Simulation summary

cubic EuCrAmSnO6 in F-43m / r²SCAN+U / nearest-neighbour Cr–O distance 1.95 angstrom / nearest-neighbour Sn–O distance 2.01 angstrom / nearest-neighbour Am–O distance 2.80 angstrom / nearest-neighbour Eu–O distance 2.80 angstrom
monoclinic La4RhIr2 in C2/m / r2SCAN meta-GGA / nearest-neighbour La–Ir distance 2.81 angstrom / nearest-neighbour La–Rh distance 2.95 angstrom
rhombohedral YZrPSe in R3m / r2SCAN meta-GGA / nearest-neighbour Zr–P distance 2.59 angstrom / nearest-neighbour Y–P distance 2.73 angstrom / nearest-neighbour Zr–Se distance 2.85 angstrom
tetragonal CaPaNb2O8 in I-4 / r2SCAN meta-GGA / nearest-neighbour Nb–O distance 1.87 angstrom / nearest-neighbour Pa–O distance 2.36 angstrom / nearest-neighbour Ca–O distance 2.42 angstrom
rhombohedral Rb4Ce3DyS8 in R-3m / r²SCAN+rVV10 / nearest-neighbour Dy–S distance 2.79 angstrom / nearest-neighbour Ce–S distance 2.86 angstrom / nearest-neighbour Rb–S distance 3.32 angstrom
tetragonal LaNi3Ga4 in P4/mmm / r2SCAN meta-GGA / distance between nearest nickel atoms 2.41 angstrom / nearest-neighbour Ni–Ga distance 2.44 angstrom / nearest-neighbour La–Ni distance 3.12 angstrom
cubic Cs4TlCa3F12 in Im-3m / r2SCAN meta-GGA / nearest-neighbour Ca–F distance 2.21 angstrom / nearest-neighbour Tl–F distance 2.36 angstrom / nearest-neighbour Cs–F distance 3.23 angstrom
triclinic TlMoH2Cl8 in P-1 / r²SCAN+U+rVV10 / nearest-neighbour H–Cl distance 1.31 angstrom / nearest-neighbour Mo–Cl distance 2.30 angstrom / nearest-neighbour Tl–Cl distance 3.41 angstrom
Sr2Ag2Sn3 in Cmcm / r2SCAN meta-GGA / distance between nearest tin atoms 2.82 angstrom / nearest-neighbour Ag–Sn distance 2.83 angstrom / nearest-neighbour Sr–Sn distance 3.41 angstrom
Pd8In2Te in P4/mmm / r2SCAN meta-GGA / nearest-neighbour Pd–Te distance 2.67 angstrom / nearest-neighbour Pd–In distance 2.80 angstrom / distance between nearest palladium atoms 2.82 angstrom
monoclinic Ba6Pt2NBr3 in C2/m / r²SCAN+rVV10 / nearest-neighbour Ba–N distance 2.79 angstrom / nearest-neighbour Ba–Pt distance 3.09 angstrom / nearest-neighbour Ba–Br distance 3.39 angstrom
Ca4InSnN2 in Amm2 / r2SCAN meta-GGA / nearest-neighbour Ca–N distance 2.36 angstrom / nearest-neighbour In–Sn distance 2.97 angstrom